| Formula | Case | Method | Remark | ΔH_298 with respect to the isolated reactants [kJ/mol] |
|---|---|---|---|---|
| an intermediate of the gas-phase insertion RhCl3 + SiH2 → Rh(SiH2Cl)Cl2 | singlet, with both the old and the new bonds | r²SCAN-D4//ωB97X-D3(BJ) | not checked against measurements; a ground state's spin is unsure | -413.1 |